Computed values

Formula & Case & Functional & Remark & Ground-state q_Bader(Ru) [e] & Bader charge of Ru with the core hole (hole charge included) [e] \\
\hline
Ru(0001), with a full layer of H in fcc hollows & surface Ru atom (bonded to 4 H and 9 Ru; 0.1 Å above the adsorbate-free surface's top heavy atom) beside adsorbed atomic N, coverage 0.99 per nm² & r2SCAN on r2SCAN+rVV10 geometries & at best metastable, as a reacted form is lower; a bond of the surface opens & 0.19 & -0.17 \\